monoclinic KRb₃AuICl₂ (space group Pm); HSE (remark: doubtful: it includes the strain energy of another functional's geometry); energy of mixing from Rb4AuICl2 and K4AuICl2 in the P2/m structure: 1.831 meV/atom